Calculated properties

With PBE0@PBE, we obtain for the (0001) corundum-type In2O3 surface (7.3-Å-thick slab) a calculated bandgap energy of 3.73 eV. In experiments on bulk In2O3 (corundum (α), R-3c), the optical gap is 3.7 eV.
With PBEsol, we obtain for the (10-10) surface of HfN (space group P63/mmc) (8.1 Å film) a density of states within about 0.2 eV of the Fermi energy of 0.345 states/eV per atom.
With PBEsol, we obtain for Si on the P site (SiP) in Li2BaMgP2O8 (space group #147) (site fraction 1/6) a total spin magnetic moment of the cell of 1 μB and a maximum spin magnetic moment on a single atom of 0.328 μB.
With HSE06, we obtain for a (111) film of LaBi3 (about 9 Å thick, with Pb for the outermost Bi) (remark: doubtful: the step to a band edge, which was taken from another method's bands, may not hold here) a calculated bandgap energy of 0.00 eV.
With LDA, we obtain for ZrSn2GeSi2N8 (space group #6) (remark: doubtful: it includes the strain energy of another functional's geometry) a ΔE_mix vs. Pm Sn3GeSi2N8 and Pm Zr3GeSi2N8 of 14.07 meV per atom.
Calculations on F on the O site (FO) (site 2 of 3) in MoO3-II (space group #11) (site fraction 1/24) with r2SCAN (remark: doubtful: the moment doesn't fit the electron count, so bands are partly filled on this k-mesh) yield a total spin magnetic moment of the cell of 0.556 μB and a maximum spin magnetic moment on a single atom of 0.062 μB.
With PBEsol, we obtain for a neutral Al-on-Cu antisite in CoCuAl4 (space group P4/mmm) (24-atom cell) a density of states within about 0.4 eV of the Fermi energy of 0.442 states/eV per atom.
With PET-OMat-S (machine-learned potential), we obtain for FeNiTe2 (space group #164) a V/N of 17.8 A^3/atom.